Simulation summary

Q: What does r2SCAN+D3(BJ) give for C$_{6}$H$_{3}$F$_{3}$ (No. 15) (at 1.5 GPa)?
A: The computed band-gap energy is 4.62 eV.

Task: estimate the PBEsol+DMFT result for AgAuNiSn (P3m1) (at 5 GPa).
Answer: highest long-lived on-site d-electron moment in the paramagnetic (PM) phase 0.055 μB, largest unscreened (instantaneous) d-shell local moment 0.946 μB and mass enhancement m*/m 1.216

Q: What does DFT (PBEsol) give for Ni$_{2}$Cu$_{4}$Al$_{9}$ intermetallic (No. 164) (at 10 GPa)?
A: The computed band-gap energy is 0.00 eV.

Q: What does r2SCAN+rVV10 give for C$_{6}$H$_{18}$Cr$_{2}$N$_{12}$ (No. 148)?
A: The unit-cell parameter a is 11.06 Å, the unit-cell edge length c is 10.77 Å, the density is 1.583 g/cm³, the mean nearest-neighbour distance is 1.121 Å, the smallest first-neighbour distance of carbon is 1.163 Å and the longest C–X distance (X = first-shell neighbor) is 1.163 Å.

Task: estimate the r2SCAN meta-GGA result for ordered Cd$_{0.75}$Hg$_{0.25}$Se (No. 6) (-3.6% biaxial strain in the (100) plane, other dimensions held).
Answer: ⟨σ$_{∥}$⟩ (tension positive) -4.811 GPa

Q: What does DFT (PBEsol) give for CaMoO4 (I41/a) (at 16 GPa) (remark: doubtful)?
A: The hole effective mass m$_{h}$* harmonically averaged over directions is 2.521 m0.

Q: What does r2SCAN meta-GGA give for CaSnC$_{2}$O$_{6}$ (No. 148)?
A: The threshold energy for strong absorption (10 per micrometer) is 4.000 eV, the reflectance at 589 nm is 10.49 %, the n(589 nm) is 1.958, the extinction coefficient at 589 nm is 0.000, the n(193 nm) is 2.106 and the extinction coefficient at 193 nm is 0.544.

Q: What does r2SCAN meta-GGA give for GdCdGa intermetallic (No. 194)?
A: The electronic DOS in a window of about ±0.2 eV centered on the Fermi energy is 0.397 states/eV per atom, the spin polarization near E$_{F}$ is -8.64 % and the highest spin moment of any atom is 6.949 μB.